Q: What does DFT (PBEsol) give for cubic germanium telluride (Fm-3m)?
A: The bulk modulus is 57 GPa.
When GeTe (R3m) is measured, the bulk modulus is 49.9 GPa.

Q: What does MACE-MPA-0 (machine-learned potential) give for L12 Ni₃Pt (Pm-3m)?
A: The bulk modulus is 213 GPa.